DFT results

According to r²SCAN+rVV10, cubic LaAlO<sub>3</sub> (110) grown on orthorhombic Ta<sub>3</sub>N<sub>5</sub> (001) has an ideal work of separation (W<sub>sep</sub>) of 1.93 J m-2, a closest atomic contact across the interface of 1.99 Å and a potential step due to the interface dipole of 0.639 eV. At the DFT (r2SCAN) level, NiGe on Si(001) shows an energy per unit interface area of 0.811 J m-2. According to r²SCAN+rVV10 with HSE06 band edges, cubic SrF<sub>2</sub> (110) on a tetragonal CdSiAs<sub>2</sub> (101) substrate has a valence-band offset (SrF<sub>2</sub> minus CdSiAs<sub>2</sub>) of -4.80 eV and a conduction-band offset (SrF<sub>2</sub> minus CdSiAs<sub>2</sub>) of 2.82 eV. At the r²SCAN+rVV10 level, cubic LiCl (100) grown on orthorhombic MgSiN<sub>2</sub> (010) shows an ideal work of separation (W<sub>sep</sub>) of 1.19 J m-2, a closest atomic contact across the interface of 1.96 Å and a potential step due to the interface dipole of -0.147 eV. According to r²SCAN+rVV10, P4/mmm Ca3BN3(100) on P42/mnm MgH2(110) has an ideal work of separation (W<sub>sep</sub>) of 0.982 J m-2, a closest atomic contact across the interface of 1.98 Å and a potential step due to the interface dipole of -1.01 eV. At the r²SCAN+rVV10 level, cubic Pb (111) grown on cubic MgO (100) (remark: this method failed a lab check: work of separation) shows an ideal work of separation (W<sub>sep</sub>) of 0.464 J m-2. At the r²SCAN+rVV10 level, Fm-3m NaCl(110) on I-42d AgGaS2(101) shows an ideal work of separation (W<sub>sep</sub>) of 0.387 J m-2, a closest atomic contact across the interface of 2.64 Å and a potential step due to the interface dipole of -0.680 eV. At the r²SCAN+rVV10 with HSE06 band edges level, tetragonal LaOBr (001) on a cubic NaBr (100) substrate shows a valence-band offset (LaOBr minus NaBr) of -0.413 eV and a conduction-band offset (LaOBr minus NaBr) of -0.726 eV. At the r²SCAN+rVV10 with HSE06 band edges level, cubic Au (100) on top of orthorhombic SrSnO<sub>3</sub> (010) (remark: this method failed a lab check: a barrier's change between two metals on one substrate) shows an electron injection barrier of 1.27 eV and a hole injection barrier of 2.30 eV. At the HSE06 + SOC level, the junction between InGaAs (75% In) and In<sub>0.125</sub>Ga<sub>0.875</sub>As<sub>0.625</sub>Sb<sub>0.375</sub> grown on InP(001) shows a conduction-band offset (In<sub>0.125</sub>Ga<sub>0.875</sub>As<sub>0.625</sub>Sb<sub>0.375</sub> minus In<sub>0.75</sub>Ga<sub>0.25</sub>As) of 0.419 eV, a valence-band offset (In<sub>0.75</sub>Ga<sub>0.25</sub>As minus In<sub>0.125</sub>Ga<sub>0.875</sub>As<sub>0.625</sub>Sb<sub>0.375</sub>) of -0.271 eV, a calculated band gap of In<sub>0.75</sub>Ga<sub>0.25</sub>As of 0.448 eV and a calculated band gap of In<sub>0.125</sub>Ga<sub>0.875</sub>As<sub>0.625</sub>Sb<sub>0.375</sub> of 0.596 eV. According to r²SCAN+rVV10, cubic GaAs (100) grown on rhombohedral CaCN<sub>2</sub> (01-12) has an ideal work of separation (W<sub>sep</sub>) of 0.701 J m-2, a closest atomic contact across the interface of 2.11 Å and a potential step due to the interface dipole of 1.49 eV. At the r²SCAN+rVV10 level, hexagonal ThNi<sub>2</sub> (10-11) grown on cubic SrO (100) (remark: this method failed a lab check: work of separation) shows an ideal work of separation (W<sub>sep</sub>) of 0.963 J m-2. According to r²SCAN+rVV10, Fm-3m NiSi2(110) on P63mc ZnO(11-20), fit 3 has a closest atomic contact across the interface of 1.75 Å and a potential step due to the interface dipole of 0.225 eV. At the r²SCAN+rVV10 level, cubic SrO (100) grown on rhombohedral NiBr<sub>2</sub> (0001) shows an ideal work of separation (W<sub>sep</sub>) of 0.341 J m-2, a closest atomic contact across the interface of 3.43 Å and a potential step due to the interface dipole of -0.993 eV. According to r²SCAN+rVV10, cubic CaO (100) grown on cubic Ca<sub>3</sub>PN (100) has an ideal work of separation (W<sub>sep</sub>) of 0.841 J m-2, a closest atomic contact across the interface of 2.32 Å and a potential step due to the interface dipole of -0.644 eV. At the r²SCAN+rVV10 level, hexagonal MoS<sub>2</sub> (0001) grown on cubic ZnTe (111)B shows an ideal work of separation (W<sub>sep</sub>) of 0.153 J m-2, a closest atomic contact across the interface of 2.43 Å and a potential step due to the interface dipole of -0.898 eV.